Q: What does r²SCAN+U give for Fe2WO6 (space group P42/mnm)?
A: The magnetic moment per atom is 0.00 μB per atom.

Q: What does HSE give for Na5TlF8 (space group Immm)?
A: The calculated smallest direct band-gap energy Eg,dir is 5.53 eV.